At the LAK on r2SCAN geometries level, an H atom (of a hydroxyl; nearest O at 0.993 and 1.74 Å; its O has Zn at 2.09 Å (which has 4 O), Ga at 2.11 Å (5 O), In at 2.15 Å (5 O)) at interstitial H (charge +1; as a hydroxyl; nearest metals Zn at 2.5 Å, In at 2.6 Å, Zn at 2.6 Å, Ga at 2.7 Å and Zn at 2.9 Å) in a-InGaZnO4 at a low density of 5.53 g/cm³ (remark: such values missed their lab check, which had only other elements; a learned potential made the glass; the structure isn't a minimum in HSE06; includes a lasting rearrangement of the glass) shows an electric quadrupole coupling constant C_Q of the ²H nucleus of 0.214 MHz and a η (EFG) of 0.07.